Calculated properties

Compound & System & Theory & Remark & ²⁹Si principal hyperfine coupling constant (smallest in magnitude) [MHz] & Middle principal silicon-29 HFC value by magnitude [MHz] & ²⁹Si HF tensor principal value A$_{ii}$ (largest in magnitude) [MHz] \\
\hline
c-Si & N$_\text{Si}$, charge 0, spin 1/2, about C3v symmetry, nucleus: Si with 4 Si at 2.35 to 2.36 Å, 5.83 Å from the atom with the most spin, mean of 3 alike & HSE06 & the isotropic part lacks core polarization & -15.5 & -16.0 & -21.7 \\